Computed values

## L1₂-ordered AgPt3(311) surface, 4.8 Å thin film
PBEsol results
surface energy: 1.95 J/m2

## CaBiO3 (space group P21/c), (010) surface, 12.0 Å film
LDA results
remark: doubtful: it includes the strain energy of another functional's geometry
surface energy: 0.77 J/m2